r²SCAN0 run on CuBaTeF (P4/nmm, no. 129) finished: theoretical E_gap = 2.87 eV [experimental value: band gap 2.3 eV (P4/nmm, 298 K, bulk)]
PBE0 run on Nb2Mn4O9 (P-3c1, no. 165) finished: theoretical E_gap = 4.40 eV
HSE06+D3 run on InN finished: theoretical E_gap = 0.81 eV [experimental value: band gap 0.7 eV (wurtzite, 298 K, approximate)]
r²SCANh run on Mg48Si34O147H62 (Pm, no. 6) finished: theoretical E_gap = 6.08 eV
BEEF-vdW run on calcite-type CdCO3 finished: theoretical E_gap = 2.73 eV
revPBE+D3 run on spinel Fe2CdO4 (Fd-3m, no. 227) finished: theoretical E_gap = 0.55 eV [experimental value: band gap 2.3 eV (n-type electrode)]
HSE06 hybrid DFT run on ZnLi2Ge (F-43m, no. 216) finished: theoretical E_gap = 0.35 eV
DD-RSH-CAM run on rhombohedral B4C (R-3m), on the r2SCAN structure finished: theoretical E_gap = 2.67 eV [experimental value: band gap 2.09 eV (optical measurements)]